Computed values

## Ag2CoGe2Te5 in Cm, monoclinic
r2SCAN+rVV10 results
volume per atom: 25.8 A^3/atom

## AlB4Hf in Pbam, orthorhombic
r2SCAN results
volume per atom: 9.2 A^3/atom

## BaGaSe2 in C2/m, monoclinic
r2SCAN results
volume per atom: 35.7 A^3/atom

## Mg3NiSb in P4/nmm, tetragonal
r2SCAN+rVV10 results
volume per atom: 21.1 A^3/atom

## O18Ru3Sr6TaTi in R3, rhombohedral
r2SCAN results
volume per atom: 12.7 A^3/atom

## CInNi in P-3m1, trigonal
r2SCAN results
volume per atom: 14.7 A^3/atom

## FeRuP3 in Pmn21
r2SCAN+rVV10 results
volume per atom: 13.2 A^3/atom

## NiO6Sc3 in R-3, rhombohedral
r2SCAN+U results
volume per atom: 11.3 A^3/atom